{"compound": "HfZrMn3Ge4", "space_group": "Fmm2", "method": "r2SCAN meta-GGA", "remark": "doubtful: it includes the strain energy of another functional's geometry", "formation energy referenced to the Fmmm phases of Hf2Mn3Ge4 and Zr2Mn3Ge4 [meV atom⁻¹]": 0.338}